- Cu1 In1 S5 Zn3 in P1, no. 1: HSE06 computed electronic band gap 2.18 eV
- monoclinic FeAsO$_{4}$: HSE06 computed electronic band gap 4.13 eV
- LiSr15(O2)16 in P1: r2SCAN0 computed electronic band gap 2.86 eV
- Ba8 Hf6 O21 in P1, no. 1: HSE06 computed electronic band gap 4.85 eV